DFT results

Task: estimate the r²SCAN+U+rVV10, without spin-orbit coupling, averaged at 300 K, over all directions result for orthorhombic NbMoO4 (niobium molybdenum oxide) (Cmmm).
Answer: mean hole mass 1.94 mₑ